ScRh$_{3}$B$_{4}$ (scandium rhodium boride) in P6$_{3}$/m, neutral Sc vacancy (VSc), relative to the pure elements, supercell of 32 atoms | DFT (PBEsol) | formation energy E$_{f}$: 4.7 eV
intermetallic AuCu$_{5}$Sn$_{3}$Bi$_{3}$ in P3m1, neutral Sn vacancy (VSn) (site 2 of 3), relative to the pure elements, supercell of 36 atoms | HSE06 hybrid DFT (remark: doubtful: it includes the strain energy of another functional's geometry) | formation energy E$_{f}$: 1.2 eV
Ag2HgGeTe4 in I-4, neutral Ag vacancy (site 2 of 2), 32-atom cell, from the pure elements | SevenNet-0+D3(BJ) (machine-learned potential) | formation energy E$_{f}$: 0.2 eV
Bi$_{2}$Sb$_{4}$S$_{2}$Te$_{7}$ in P3m1, neutral S vacancy (VS) (3-fold site), relative to the pure elements, supercell of 45 atoms | mBEEF (remark: doubtful: it includes the strain energy of another functional's geometry) | formation energy E$_{f}$: 1.1 eV
Ti6ZnGa in P4/mmm, neutral Ti vacancy (next to 2 Ga, 8 Ti and 2 Zn), 32-atom cell, from the pure elements | r2SCAN meta-GGA | formation energy E$_{f}$: 2.0 eV
Ti$_{3}$W$_{3}$Al$_{2}$C$_{4}$ (titanium tungsten aluminum carbide) in P3m1, neutral W vacancy (VW) (site 2 of 3), relative to the pure elements, supercell of 48 atoms | PET-OMat-S (machine-learned potential) | formation energy E$_{f}$: 0.1 eV
In$_{4}$Ga$_{3}$P$_{6}$As in Cm, neutral P vacancy (VP) (site 3 of 6), relative to the pure elements, supercell of 42 atoms | DFT (PBEsol) | formation energy E$_{f}$: 3.1 eV
Sc$_{4}$BBrCl$_{4}$ in C2/m, neutral Cl vacancy (VCl) (4-fold site), relative to the pure elements, supercell of 30 atoms | HSE06 hybrid DFT (remark: doubtful: it includes the strain energy of another functional's geometry) | formation energy E$_{f}$: 4.3 eV
Ge$_{2}$PtS$_{2}$Te$_{2}$, neutral Ge on the Pt site (GePt) in a sheet, relative to the pure elements, supercell of 35 atoms | r2SCAN meta-GGA | formation energy E$_{f}$: 2.1 eV
YPt6B2 in P6/mmm, neutral Y vacancy, 54-atom cell, from the pure elements | SCAN+rVV10 (remark: doubtful: it includes the strain energy of another functional's geometry) | formation energy E$_{f}$: 6.5 eV
ScInGaN$_{3}$ (scandium indium gallium nitride) in C2/m, neutral interstitial H (H$_{\mathrm{i}}$), relative to the pure elements, supercell of 24 atoms | MACE-MPA-0 (machine-learned potential) | formation energy E$_{f}$: 0.9 eV
AuCu7Sn8 in P-3m1, neutral Sn vacancy (site 2 of 4), 48-atom cell, from the pure elements | MACE-MPA-0 (machine-learned potential) | formation energy E$_{f}$: 1.4 eV
CoNiInSb (cobalt nickel indium antimonide) in Pmma, neutral In vacancy (VIn), relative to the pure elements, supercell of 32 atoms | HSE06 hybrid DFT (remark: doubtful: it includes the strain energy of another functional's geometry) | formation energy E$_{f}$: 1.4 eV
intermetallic PtPdAg$_{14}$ in Amm2, neutral Ag vacancy (VAg) (site 5 of 7), relative to the pure elements, supercell of 32 atoms | r2SCAN meta-GGA | formation energy E$_{f}$: 1.1 eV
intermetallic CaMgCu in P31m, neutral interstitial Ca (Ca$_{\mathrm{i}}$), relative to the pure elements, supercell of 27 atoms | MS1 (remark: doubtful: it includes the strain energy of another functional's geometry) | formation energy E$_{f}$: 2.8 eV
KHg$_{2}$AlS$_{4}$ (potassium mercury aluminum sulfide) in I222, neutral Hg on the Al site (HgAl), relative to the pure elements, supercell of 32 atoms | mBEEF (remark: doubtful: it includes the strain energy of another functional's geometry) | formation energy E$_{f}$: 4.7 eV
IrAl$_{2}$O$_{6}$ (iridium aluminum oxide) in P4$_{2}$/mnm, neutral Al on the Ir site (AlIr), relative to the pure elements, supercell of 36 atoms | SCAN (remark: doubtful: it includes the strain energy of another functional's geometry) | formation energy E$_{f}$: -3.4 eV
intermetallic Ru$_{7}$CoAl$_{8}$ in Cmmm, neutral Al vacancy (VAl) (next to 8 Ru), relative to the pure elements, supercell of 32 atoms | vdW-DF-C09 (remark: doubtful: it includes the strain energy of another functional's geometry) | formation energy E$_{f}$: 4.6 eV
Ge$_{3}$BiGaTe$_{6}$ in Cm, neutral Te vacancy (VTe) (site 2 of 6), relative to the pure elements, supercell of 33 atoms | HSE06 hybrid DFT (remark: doubtful: it includes the strain energy of another functional's geometry) | formation energy E$_{f}$: 0.9 eV
La3InO3 in C2/m, neutral C interstitial, 28-atom cell, from the pure elements | rev-vdW-DF2 (remark: doubtful: it includes the strain energy of another functional's geometry) | formation energy E$_{f}$: 1.5 eV
LiRaFeF$_{6}$ (lithium radium iron fluoride) in P312, neutral F vacancy (VF), relative to the pure elements, supercell of 27 atoms | r2SCAN meta-GGA | formation energy E$_{f}$: 4.3 eV
In$_{4}$Sb$_{3}$Se in I-42m, neutral In on the Sb site (InSb) (site 1 of 2), relative to the pure elements, supercell of 32 atoms | SevenNet-0 (machine-learned potential) | formation energy E$_{f}$: 0.7 eV
intermetallic TiRuZn in I4mm, neutral Zn on the Ru site (ZnRu), relative to the pure elements, supercell of 27 atoms | BLYP (remark: doubtful: it includes the strain energy of another functional's geometry) | formation energy E$_{f}$: 1.6 eV
Ba$_{2}$CaYTe$_{4}$ (barium calcium yttrium telluride) in P2/m, neutral Te vacancy (VTe) (next to 3 Ba, 2 Ca and 1 Y), relative to the pure elements, supercell of 32 atoms | MACE-MPA-0 (machine-learned potential) | formation energy E$_{f}$: 4.0 eV